Calculated properties

Task: estimate the hybrid DFT (HSE06) result for a Si dangling bond with three N back-bonds where As replaces the Si, near the Si3N4/GaN interface on the polar faces (5.1 Å deep in a-Si3N4 on N-face GaN (000-1), interface 2) (remark: one site in one model; shallow levels aren't counted).
Answer: equilibrium charge state with EF = E_VBM of GaN 0.00 e and most stable defect charge when the Fermi energy is at the bottom of the GaN conduction band -1 e

Q: What does hybrid DFT (HSE06) give for an N vacancy with added F near the interface of SiO2 on the polar faces of GaN (distance from interface 2 5.9 Å, within GaN, (000-1) N-face in contact with SiO2) (remark: one site in one model; shallow levels aren't counted)?
A: The equilibrium charge state with EF = E_VBM of GaN is 2 e and the most stable defect charge when the Fermi energy is at the bottom of the GaN conduction band is 0.00 e.

Task: estimate the HISS result for an O interstitial near where Al2O3 meets the (0001) face of GaN (3.2 Å into the GaN from interface 1, the Ga face, (0001), of GaN against Al2O3, bonded to 4 Ga at charge +2, bonded to 2 Ga + 1 N at charge 0) (remark: one site in one model; shallow levels aren't counted; includes a wider rearrangement of the stack; the defect moves or rebonds away from this site).
Answer: equilibrium charge state with EF = E_VBM of GaN 2 e and most stable defect charge when the Fermi energy is at the bottom of the GaN conduction band 0.00 e